| Formula | Symmetry | Case | Method | Remark | Calculated band gap [eV] | observed |
|---|---|---|---|---|---|---|
| CdPbF6 | R-3 | - | HSE06 hybrid DFT | doubtful: it relaxed to a cell whose proportions differ from the given one's by over 8% | 4.26 | - |
| black P | Cmce | - | HSE06+D3(BJ) | doubtful | 0.38 | band gap = 0.3 eV (A17) |
| InAl3P4 | P-43m | on the lattice of InAl3As4 | WC | - | 1.60 | - |
| HfMoS3Te | P3m1 | at 3 GPa | HSE12s | - | 0.00 | - |
| Y4Rh4PbSi3 | I4mm | - | HSE06 hybrid DFT | - | 0.00 | - |
| LaSc2Zn | P4mm | - | HSE03+SOC | - | 0.00 | - |
| BaAu2GaGe | I-4m2 | -2.25% biaxial strain in the (110) plane | HSE06 hybrid DFT | - | 0.00 | - |
| SrAg3Al2 | P6/mmm | - | DFT (PBEsol) | - | 0.00 | - |
| PdPt3Ni4Ge2Si2 | I4mm | - | DFT (PBEsol) | - | 0.00 | - |
| Sn3GeO8 | P-4m2 | - | DD-PBE0 | - | 3.67 | - |
| BeTe (beryllium telluride) | P42/mnm | - | DFT-LDA | - | 1.93 | BeTe (F-43m): band gap = 2.8 eV |
| Hf3SiO8 | P-43m | - | DD-RSH-CAM | - | 7.16 | - |